Relaxed structures from a DFT study of interstitial Cu at the Sb core of the 90° Shockley partial in GaSb (F-43m)

They can include metastable forms and reference structures, such as a clean host or a free molecule. Learned potentials proposed many of the starting structures, and made any amorphous part.

The defect in the dipole's cell (CuGa288Sb288, charge +1), relaxed in r2SCAN:
577
Lattice="21.2393 -21.3152 0.0118 23.7565 21.3152 -0.032 0 0 17.3492" pbc="T T T"
Sb 22.12 -18.209 0.012
Ga 24.595 -17.314 0.01
Sb 24.485 -14.657 0.007
Sb 16.976 -14.637 0.01
Ga 19.486 -13.75 0.013
Sb 11.882 -11.095 0.021
Sb 19.443 -11.088 0.009
Ga 21.952 -10.207 0.005
Sb 21.982 -7.547 0.007
Ga 24.487 -6.656 0.001
Ga 9.305 -6.622 0.017
Ga 16.983 -6.646 0
Sb 9.213 -3.958 0.019
Sb 24.6 -3.995 0.005
Ga 4.15 -3.105 0.017
Ga 19.65 -3.106 -0.001
Ga 27.104 -3.087 -0.001
Sb 20.007 -0.46 0.001
Ga 1.231 0.448 0.035
Sb 22.85 3.106 -0.003
Sb 38.354 3.065 0.007
Sb 15.516 3.231 -0.002
Ga 25.372 4.014 -0.004
Ga 40.851 4.02 -0.01
Ga 17.993 4.053 0
Sb 33.098 6.605 0.024
Sb 18.066 6.685 0.004
Sb 25.497 6.67 -0.002
Ga 28.019 7.55 0.003
Ga 35.629 7.525 -0.005
Ga 20.549 7.564 -0.003
Sb 20.576 10.21 0.001
Sb 28.063 10.212 -0.001
Ga 15.615 11.04 0.028
Ga 23.062 11.109 -0.008
Ga 30.58 11.098 0.013
Sb 23.027 13.764 -0.01
Sb 30.557 13.767 -0.004
Ga 18.073 14.576 -0.016
Ga 25.519 14.656 -0.012
Sb 25.411 17.313 -0.019
Ga 20.408 18.185 -0.015
Sb 3.772 -0.45 0.098
Ga 8.6 0.424 0.077
Ga 33.074 3.912 0.07
Sb 15.603 13.678 0.065
Ga 34.494 -3.241 0.181
Ga 14.947 0.672 0.34
Sb 34.999 -0.665 0.696
Ga 12.658 0.656 1.338
Sb 37.631 -0.652 1.924
Sb 13.228 -3.862 2.002
Sb 11.877 3.149 2.022
Sb 30.581 -11.124 2.143
Ga 13.175 -6.55 2.094
Cu 31.893 -5.457 2.121
Ga 15.856 -3.046 2.142
Sb 31.121 -0.466 2.127
Ga 26.269 0.468 2.095
Ga 42.517 0.474 2.14
Ga 7.027 4.041 2.12
Ga 14.287 4.14 2.132
Ga 9.407 7.561 2.095
Ga 24.125 18.194 2.148
Sb 18.391 -18.191 2.179
Ga 20.882 -17.293 2.182
Sb 20.753 -14.641 2.177
Sb 28.179 -14.636 2.152
Ga 15.661 -13.793 2.18
Ga 23.246 -13.758 2.173
Sb 15.652 -11.105 2.171
Sb 23.199 -11.102 2.17
Ga 33.089 -10.401 2.159
Ga 10.624 -10.162 2.194
Ga 18.176 -10.207 2.18
Ga 25.687 -10.207 2.171
Sb 33.168 -7.741 2.158
Sb 25.712 -7.553 2.168
Sb 10.636 -7.465 2.18
Sb 18.211 -7.535 2.187
Ga 20.737 -6.658 2.177
Ga 28.207 -6.675 2.159
Sb 5.457 -3.969 2.196
Sb 20.857 -3.994 2.183
Sb 28.297 -4.015 2.164
Ga 38.008 -3.269 2.169
Ga 23.379 -3.089 2.168
Ga 30.774 -3.102 2.194
Ga 7.964 -3.024 2.231
Sb 16.411 -0.432 2.243
Sb 23.721 -0.441 2.152
Ga 18.901 0.447 2.202
Ga 5.083 0.451 2.25
Sb 4.591 3.093 2.169
Sb 19.146 3.102 2.172
Sb 26.631 3.111 2.153
Ga 36.944 3.867 2.168
Ga 21.64 4.002 2.169
Ga 29.202 3.971 2.161
Sb 29.295 6.644 2.162
Sb 36.887 6.573 2.157
Sb 21.761 6.657 2.167
Sb 14.353 6.751 2.167
Ga 31.84 7.507 2.206
Ga 16.848 7.553 2.174
Ga 24.259 7.563 2.167
Sb 16.861 10.187 2.188
Sb 24.304 10.222 2.166
Sb 31.869 10.201 2.179
Ga 19.336 11.086 2.171
Ga 26.809 11.116 2.165
Sb 19.3 13.732 2.17
Sb 26.789 13.778 2.161
Ga 21.773 14.636 2.161
Ga 29.297 14.682 2.168
Sb 21.656 17.288 2.15
Sb 23.776 20.852 2.159
Ga 35.627 -6.815 2.278
Sb 34.294 3.022 2.295
Sb 35.555 -4.186 2.374
Sb 7.675 -0.361 2.414
Ga 33.575 0.457 2.621
Sb 12.669 -0.383 3.87
Ga 12.079 -2.977 4.225
Sb 41.232 -0.463 4.245
Ga 29.865 0.457 4.248
Ga 38.662 0.458 4.206
Ga 10.672 4.098 4.22
Sb 24.479 -14.659 4.343
Sb 16.972 -14.65 4.343
Ga 19.485 -13.761 4.343
Ga 26.957 -13.775 4.337
Sb 19.447 -11.101 4.341
Sb 26.896 -11.127 4.337
Ga 29.376 -10.264 4.331
Ga 14.395 -10.158 4.33
Ga 21.954 -10.217 4.339
Sb 21.987 -7.558 4.337
Sb 29.375 -7.627 4.329
Sb 14.411 -7.465 4.303
Ga 24.487 -6.657 4.335
Sb 24.598 -4.001 4.328
Ga 19.615 -3.083 4.349
Ga 27.095 -3.097 4.324
Sb 27.378 -0.447 4.303
Ga 1.251 0.458 4.328
Sb 15.435 3.097 4.276
Sb 22.864 3.107 4.334
Sb 38.323 3.1 4.322
Sb 8.205 3.222 4.323
Ga 17.92 3.981 4.334
Ga 25.389 4.01 4.325
Ga 40.848 4.007 4.308
Sb 18.035 6.635 4.341
Sb 10.654 6.728 4.25
Sb 25.513 6.673 4.328
Ga 20.523 7.531 4.334
Ga 35.631 7.51 4.337
Ga 13.128 7.586 4.335
Ga 28.037 7.563 4.327
Sb 13.123 10.213 4.348
Sb 20.562 10.183 4.334
Sb 28.088 10.236 4.328
Ga 23.047 11.093 4.335
Ga 30.611 11.145 4.337
Sb 23.015 13.748 4.331
Sb 30.622 13.832 4.328
Ga 18.071 14.598 4.349
Ga 25.505 14.641 4.327
Sb 25.388 17.296 4.319
Ga 20.415 18.201 4.313
Sb 22.129 -18.205 4.35
Ga 24.605 -17.308 4.351
Sb 11.883 -11.106 4.355
Ga 31.883 -6.879 4.356
Ga 16.957 -6.607 4.353
Ga 9.39 -6.5 4.358
Sb 31.887 -4.189 4.407
Sb 39.221 -4.071 4.363
Sb 17.044 -3.935 4.363
Sb 9.414 -3.79 4.359
Ga 4.117 -3.119 4.352
Sb 3.757 -0.461 4.353
Sb 19.986 -0.438 4.423
Ga 15.153 0.425 4.391
Ga 22.533 0.458 4.36
Sb 30.433 3.07 4.358
Sb 33.092 6.597 4.408
Ga 15.627 11.026 4.363
Sb 15.623 13.654 4.413
Ga 33.057 3.904 4.47
Ga 34.322 -3.271 4.55
Ga 8.79 0.655 4.689
Sb 33.812 -0.687 5.075
Ga 11.072 0.645 5.692
Sb 31.154 -0.652 6.268
Sb 37.672 -0.499 6.436
Ga 42.496 0.457 6.421
Sb 11.818 3.134 6.37
Ga 9.427 7.564 6.439
Sb 18.363 -18.204 6.514
Ga 20.861 -17.309 6.517
Sb 20.739 -14.653 6.517
Sb 28.187 -14.618 6.52
Ga 23.235 -13.772 6.515
Ga 15.708 -13.741 6.511
Sb 15.676 -11.071 6.494
Sb 23.184 -11.115 6.513
Sb 30.628 -11.111 6.489
Ga 33.112 -10.259 6.521
Ga 10.624 -10.167 6.523
Ga 18.197 -10.196 6.508
Ga 25.671 -10.226 6.505
Sb 25.69 -7.576 6.505
Sb 33.136 -7.628 6.539
Sb 10.635 -7.472 6.523
Sb 18.23 -7.534 6.502
Ga 20.753 -6.657 6.505
Ga 28.182 -6.721 6.505
Ga 13.17 -6.554 6.493
Sb 28.209 -4.076 6.505
Sb 5.431 -4.005 6.51
Sb 20.875 -3.999 6.501
Sb 13.216 -3.863 6.481
Ga 30.667 -3.229 6.549
Ga 37.977 -3.162 6.515
Ga 7.925 -3.052 6.507
Ga 23.399 -3.096 6.502
Sb 23.748 -0.45 6.515
Ga 26.252 0.484 6.495
Sb 4.596 3.111 6.51
Sb 19.122 3.091 6.507
Sb 26.613 3.125 6.504
Ga 14.303 3.997 6.461
Ga 21.631 3.989 6.499
Ga 29.163 4.01 6.497
Ga 37.045 3.994 6.529
Ga 7.042 4.061 6.52
Sb 14.33 6.648 6.484
Sb 21.755 6.649 6.502
Sb 29.279 6.672 6.506
Sb 36.953 6.66 6.503
Ga 16.815 7.52 6.51
Ga 24.258 7.548 6.497
Ga 31.816 7.547 6.543
Sb 16.842 10.163 6.533
Sb 24.301 10.207 6.499
Sb 31.86 10.227 6.516
Ga 19.326 11.057 6.503
Ga 26.806 11.096 6.498
Sb 19.306 13.702 6.504
Sb 26.778 13.757 6.493
Ga 21.769 14.643 6.498
Ga 29.283 14.652 6.491
Sb 21.658 17.301 6.488
Ga 24.131 18.206 6.487
Sb 23.803 20.868 6.464
Ga 35.621 -6.796 6.582
Ga 15.808 -3.006 6.555
Sb 7.336 -0.437 6.612
Ga 4.857 0.449 6.558
Ga 18.672 0.451 6.582
Sb 34.523 3.069 6.639
Sb 35.583 -4.168 6.657
Sb 16.07 -0.347 6.739
Ga 35.249 0.502 6.953
Sb 11.071 -0.415 8.202
Sb 14.445 -7.516 8.639
Ga 11.712 -3.007 8.552
Sb 27.542 -0.453 8.597
Sb 41.389 -0.466 8.627
Ga 38.908 0.44 8.557
Ga 30.124 0.46 8.557
Sb 30.47 3.098 8.638
Ga 10.686 4.08 8.557
Sb 10.647 6.708 8.607
Ga 13.13 7.55 8.646
Sb 22.121 -18.209 8.687
Ga 24.597 -17.312 8.686
Sb 24.487 -14.656 8.682
Sb 16.975 -14.637 8.685
Ga 19.485 -13.75 8.688
Ga 26.953 -13.725 8.676
Sb 11.882 -11.095 8.696
Sb 19.443 -11.088 8.684
Sb 26.916 -11.082 8.674
Ga 14.406 -10.193 8.668
Ga 21.951 -10.207 8.681
Ga 29.407 -10.216 8.655
Sb 29.425 -7.57 8.669
Sb 21.982 -7.547 8.681
Ga 24.487 -6.656 8.677
Ga 31.912 -6.703 8.688
Ga 9.305 -6.621 8.692
Ga 16.983 -6.646 8.674
Sb 31.971 -4.052 8.694
Sb 39.214 -4.1 8.659
Sb 9.213 -3.958 8.693
Sb 17.102 -3.985 8.668
Sb 24.596 -3.995 8.68
Ga 4.151 -3.104 8.692
Ga 19.65 -3.106 8.673
Ga 27.1 -3.091 8.68
Sb 20.008 -0.459 8.676
Ga 1.231 0.448 8.71
Ga 22.518 0.46 8.659
Sb 8.268 3.103 8.658
Sb 22.85 3.106 8.672
Sb 38.353 3.066 8.682
Sb 15.516 3.232 8.674
Ga 33.073 3.915 8.747
Ga 25.373 4.014 8.672
Ga 40.851 4.02 8.665
Ga 17.993 4.054 8.675
Sb 33.097 6.607 8.699
Sb 18.065 6.687 8.68
Sb 25.498 6.669 8.673
Ga 28.019 7.55 8.678
Ga 35.629 7.526 8.67
Ga 20.549 7.565 8.672
Sb 13.125 10.18 8.657
Sb 20.574 10.211 8.677
Sb 28.063 10.212 8.674
Ga 15.609 11.043 8.7
Ga 23.061 11.109 8.667
Ga 30.58 11.098 8.688
Sb 15.591 13.68 8.747
Sb 23.028 13.764 8.666
Sb 30.557 13.767 8.671
Ga 18.062 14.575 8.662
Ga 25.519 14.656 8.663
Sb 25.411 17.313 8.656
Ga 20.41 18.185 8.661
Sb 3.773 -0.449 8.773
Ga 8.6 0.425 8.752
Ga 34.47 -3.249 8.863
Ga 14.947 0.673 9.015
Sb 34.989 -0.674 9.373
Ga 12.659 0.658 10.013
Sb 37.626 -0.652 10.597
Sb 13.228 -3.861 10.677
Sb 11.877 3.15 10.696
Sb 28.188 -14.628 10.826
Ga 23.246 -13.758 10.847
Sb 15.651 -11.106 10.846
Sb 23.199 -11.103 10.844
Sb 30.625 -11.106 10.817
Ga 33.122 -10.293 10.832
Ga 25.687 -10.207 10.845
Sb 33.116 -7.665 10.834
Sb 25.712 -7.554 10.843
Ga 28.203 -6.673 10.833
Ga 13.175 -6.549 10.769
Sb 28.299 -4.017 10.837
Ga 38.006 -3.267 10.843
Ga 23.376 -3.089 10.842
Ga 15.856 -3.046 10.816
Sb 31.102 -0.494 10.8
Sb 23.722 -0.442 10.826
Ga 26.27 0.466 10.77
Ga 42.517 0.474 10.815
Sb 4.595 3.097 10.843
Sb 19.146 3.102 10.847
Sb 26.632 3.11 10.827
Ga 36.938 3.863 10.843
Ga 7.03 4.048 10.795
Ga 21.641 4.002 10.844
Ga 29.202 3.971 10.837
Ga 14.286 4.145 10.807
Sb 29.295 6.645 10.838
Sb 36.885 6.571 10.831
Sb 21.761 6.657 10.841
Sb 14.351 6.756 10.842
Ga 9.415 7.581 10.769
Ga 16.845 7.558 10.849
Ga 24.259 7.563 10.842
Sb 24.303 10.222 10.84
Ga 19.331 11.087 10.845
Ga 26.809 11.116 10.84
Sb 19.297 13.733 10.844
Sb 26.79 13.778 10.836
Ga 21.771 14.636 10.835
Ga 29.298 14.682 10.842
Sb 21.658 17.288 10.825
Ga 24.127 18.194 10.823
Sb 23.777 20.852 10.834
Sb 18.391 -18.191 10.854
Ga 20.881 -17.294 10.857
Sb 20.753 -14.642 10.851
Ga 15.659 -13.794 10.855
Ga 10.624 -10.162 10.869
Ga 18.174 -10.208 10.855
Sb 10.636 -7.465 10.855
Sb 18.21 -7.535 10.861
Ga 20.736 -6.658 10.851
Sb 5.457 -3.969 10.87
Sb 20.855 -3.995 10.858
Ga 30.79 -3.149 10.859
Ga 7.965 -3.023 10.905
Sb 16.412 -0.432 10.917
Ga 18.901 0.447 10.877
Ga 5.085 0.454 10.924
Ga 31.84 7.507 10.881
Sb 16.855 10.191 10.863
Sb 31.869 10.201 10.854
Ga 35.589 -6.813 10.951
Sb 35.56 -4.183 11.049
Sb 34.289 3.014 10.969
Sb 7.675 -0.361 11.089
Ga 33.548 0.451 11.286
Sb 12.669 -0.383 12.544
Ga 12.079 -2.977 12.9
Sb 41.232 -0.464 12.919
Ga 29.866 0.455 12.916
Ga 38.661 0.457 12.877
Sb 15.435 3.098 12.95
Ga 10.672 4.1 12.895
Sb 10.655 6.73 12.922
Sb 22.129 -18.205 13.024
Ga 24.605 -17.308 13.025
Sb 16.972 -14.651 13.017
Sb 24.48 -14.659 13.017
Ga 19.484 -13.762 13.017
Ga 26.958 -13.774 13.009
Sb 11.883 -11.106 13.03
Sb 19.445 -11.101 13.015
Sb 26.902 -11.128 13.008
Ga 29.382 -10.261 12.988
Ga 14.395 -10.158 13.004
Ga 21.952 -10.218 13.012
Sb 21.984 -7.559 13.012
Sb 29.377 -7.628 12.999
Sb 14.411 -7.465 12.977
Ga 31.872 -6.853 12.998
Ga 24.483 -6.658 13.006
Ga 16.957 -6.608 13.027
Ga 9.39 -6.5 13.033
Sb 31.886 -4.237 12.994
Sb 39.223 -4.071 13.034
Sb 24.594 -4.001 13.002
Sb 17.044 -3.936 13.038
Sb 9.414 -3.79 13.034
Ga 4.117 -3.118 13.026
Ga 19.615 -3.084 13.024
Ga 27.092 -3.101 12.99
Sb 3.758 -0.46 13.026
Sb 27.379 -0.45 12.979
Ga 1.251 0.458 13.003
Ga 22.534 0.457 13.035
Sb 22.865 3.107 13.008
Sb 30.433 3.068 13.033
Sb 38.322 3.099 12.995
Sb 8.205 3.223 12.997
Ga 17.92 3.982 13.009
Ga 25.389 4.009 12.999
Ga 40.847 4.006 12.982
Sb 18.034 6.637 13.015
Sb 25.513 6.672 13.003
Ga 20.522 7.531 13.008
Ga 35.63 7.509 13.011
Ga 13.126 7.595 13.009
Ga 28.037 7.563 13.002
Sb 13.119 10.22 13.012
Sb 20.56 10.183 13.008
Sb 28.088 10.235 13.003
Ga 15.62 11.029 13.04
Ga 23.046 11.093 13.009
Ga 30.612 11.145 13.012
Sb 23.016 13.748 13.004
Sb 30.623 13.832 13.003
Ga 18.063 14.598 13.02
Ga 25.505 14.641 13.001
Sb 25.388 17.296 12.994
Ga 20.416 18.201 12.988
Sb 19.986 -0.438 13.098
Ga 15.152 0.426 13.065
Ga 33.056 3.902 13.143
Sb 33.092 6.596 13.082
Sb 15.612 13.658 13.077
Ga 34.293 -3.281 13.214
Ga 8.789 0.656 13.363
Sb 33.803 -0.692 13.741
Ga 11.071 0.645 14.367
Sb 31.153 -0.662 14.938
Sb 11.818 3.135 15.043
Ga 30.664 -3.252 15.078
Sb 37.673 -0.499 15.109
Ga 42.497 0.457 15.094
Ga 14.303 3.997 15.135
Ga 9.426 7.563 15.111
Sb 23.803 20.867 15.138
Sb 18.362 -18.205 15.188
Ga 20.86 -17.31 15.191
Sb 20.738 -14.654 15.191
Sb 28.186 -14.619 15.193
Ga 23.234 -13.773 15.188
Ga 15.708 -13.741 15.185
Sb 15.675 -11.072 15.169
Sb 23.182 -11.117 15.185
Sb 30.627 -11.113 15.154
Ga 33.111 -10.264 15.194
Ga 10.624 -10.168 15.198
Ga 18.197 -10.197 15.182
Ga 25.669 -10.228 15.171
Sb 25.683 -7.579 15.177
Sb 33.144 -7.632 15.177
Sb 10.635 -7.472 15.198
Sb 18.23 -7.535 15.177
Ga 20.753 -6.657 15.18
Ga 28.173 -6.724 15.162
Ga 13.17 -6.554 15.167
Sb 28.205 -4.08 15.175
Sb 5.431 -4.005 15.184
Sb 20.875 -3.999 15.176
Sb 13.216 -3.863 15.156
Ga 37.976 -3.162 15.182
Ga 7.925 -3.052 15.181
Ga 23.399 -3.096 15.177
Ga 15.808 -3.006 15.229
Sb 23.748 -0.45 15.191
Ga 4.857 0.449 15.232
Ga 26.252 0.483 15.167
Sb 4.595 3.11 15.184
Sb 19.122 3.091 15.181
Sb 26.614 3.124 15.179
Ga 21.631 3.989 15.173
Ga 29.164 4.008 15.172
Ga 37.045 3.993 15.202
Ga 7.042 4.06 15.194
Sb 14.33 6.647 15.154
Sb 21.755 6.649 15.176
Sb 29.279 6.67 15.181
Sb 36.953 6.659 15.178
Ga 16.815 7.52 15.184
Ga 24.257 7.548 15.172
Ga 31.817 7.546 15.218
Sb 16.842 10.163 15.206
Sb 24.301 10.207 15.173
Sb 31.86 10.226 15.191
Ga 19.326 11.057 15.178
Ga 26.806 11.096 15.172
Sb 19.306 13.702 15.172
Sb 26.778 13.757 15.167
Ga 21.769 14.643 15.17
Ga 29.283 14.652 15.166
Sb 21.658 17.301 15.163
Ga 24.131 18.206 15.162
Ga 35.627 -6.792 15.256
Sb 35.579 -4.165 15.315
Sb 7.336 -0.437 15.286
Ga 18.672 0.451 15.257
Sb 34.523 3.068 15.311
Sb 16.07 -0.347 15.413
Ga 35.247 0.499 15.614
Sb 11.071 -0.415 16.876
Ga 11.712 -3.007 17.227
Ga 38.91 0.439 17.23
Ga 30.124 0.453 17.221
Ga 10.686 4.078 17.231
Ga 26.951 -13.729 17.349
Sb 26.907 -11.086 17.345
Ga 14.406 -10.193 17.342
Ga 29.397 -10.227 17.314
Sb 29.409 -7.578 17.335
Sb 14.445 -7.516 17.314
Ga 31.906 -6.738 17.298
Sb 39.211 -4.1 17.33
Sb 17.102 -3.985 17.343
Sb 31.973 -3.986 17.298
Sb 27.542 -0.452 17.272
Sb 41.391 -0.466 17.301
Ga 22.518 0.46 17.333
Sb 8.268 3.102 17.332
Sb 30.472 3.093 17.313
Sb 10.646 6.706 17.279
Ga 13.132 7.54 17.32
Sb 13.13 10.172 17.323
